Calculated properties

According to r2SCAN, Pt on Nb's site in ferroelectric LiNbO3 (R3c) (remark: this charge state isn't settled) has a shortest Pt–O separation, defect charge -3 of 2.09 Å and a Pt displacement from the ideal lattice site, charge state -3 of 0.15 Å.
At the DD-RSH-CAM level, the Pt_i defect in rhombohedral yttrium oxyfluoride (R-3m, no. 166) shows a shortest Pt–O separation, defect charge +4 of 2.02 Å, a shortest Pt–O separation, defect charge +2 of 2.04 Å and a shortest Pt–O separation, defect charge 0 of 2.05 Å.
At the DD-RSH-CAM level, the Pt_i defect in zircon (ZrSiO4) shows a shortest Pt–O separation, defect charge +4 of 1.96 Å, a shortest Pt–O separation, defect charge +3 of 1.96 Å, a shortest Pt–O separation, defect charge +2 of 1.96 Å, a shortest Pt–O separation, defect charge +1 of 2.01 Å, a shortest Pt–O separation, defect charge 0 of 2.00 Å and a shortest Pt–Si separation, defect charge -2 of 2.22 Å.
According to HSE06, the Pt_Hf defect in hafnon (hafnium orthosilicate) has a shortest Pt–O separation, defect charge +2 of 1.93 Å, a Pt displacement from the ideal lattice site, charge state +2 of 0.48 Å, a shortest Pt–O separation, defect charge +1 of 1.96 Å, a Pt displacement from the ideal lattice site, charge state +1 of 0.44 Å, a shortest Pt–O separation, defect charge 0 of 1.96 Å and a Pt displacement from the ideal lattice site, charge state 0 of 0.47 Å.
According to HSE06, the Pt_La defect in hexagonal lanthana (P-3m1, no. 164) has a shortest Pt–O separation, defect charge -3 of 2.01 Å and a Pt displacement from the ideal lattice site, charge state -3 of 1.29 Å.